DFT results

Calculations on S on O's site next to interstitial Na in alpha-quartz SiO2 (space group P3221) (in its lowest form at each charge) with DD-r2SCAN (remark: the supercell may bias an open shell's anisotropy; not checked against measurements) yield an algebraically smallest eigenvalue of P_ij, the elastic dipole tensor, in the 0 charge state (positive if the crystal expands) of 2.3 eV, a median of the three elastic dipole tensor eigenvalues for the defect with charge 0 (positive when the crystal tends to expand) of 10.5 eV and a maximum eigenvalue of the elastic dipole tensor P_ij for q = 0 (positive = expansive) of 15.2 eV.
With r2SCAN+rVV10, we obtain for (001)-oriented polar orthorhombic HfO₂ (space group Pca2_1) between short-circuited nitrogen-terminated TiN(111) electrodes (slab spanning 8 cation planes, NaCl-structure TiN constrained to the film's in-plane lattice, one domain, abrupt interfaces, P referenced to cubic fluorite and directed away from the interface where plane numbering starts) (remark: not checked against measurements; an electrode reconstructed) an out-of-plane polar cation–anion displacement in cation layer 2 of 0.39 Å, an out-of-plane polar cation–anion displacement in cation layer 3 of 0.36 Å, an out-of-plane polar cation–anion displacement in cation layer 4 of 0.36 Å, an out-of-plane polar cation–anion displacement in cation layer 5 of 0.37 Å, an out-of-plane polar cation–anion displacement in cation layer 6 of 0.38 Å and an out-of-plane polar cation–anion displacement in cation layer 7 of 0.39 Å.